Calculated properties

amorphous In-Ga-Zn-O (In:Ga:Zn = 2:1:1), O atom (neighbours Ga at 1.83 Å (which has 4 O), In at 2.19 Å (5 O), In at 2.21 Å (6 O), In at 2.58 Å (6 O)), defect-free quenched configuration #5, spectral broadening 1 eV, measured ZnO peak used as the energy calibration standard by r2SCAN with a full core hole (remark: not checked against measurements; a learned potential made the glass) → peak cross-section of the O K-edge absorption (1st of 3 peaks) 1.04 Mb, peak cross-section of the O K-edge absorption (2nd of 3 peaks) 1.01 Mb, peak cross-section of the O K-edge absorption (3rd of 3 peaks) 0.40 Mb
Mg-doped 3C-SiC (F-43m) with 3.12% of the Si sites substituted (1.5×10²¹ cm⁻³), periodic dopants in the neutral charge state, lattice vectors of the r2SCAN-relaxed undoped host, spin-orbit effects omitted by LAK on r2SCAN geometries (remark: not checked against measurements; its carriers are neither clearly free nor bound) → shift of the conduction band edge on doping (aligned at the host's cores) 0.099 eV, spectral weight kept by the conduction band edge 98 %, share of the conduction band edge on Mg 0.8 %, spin splitting of the conduction band edge (minority minus majority) -0.004 eV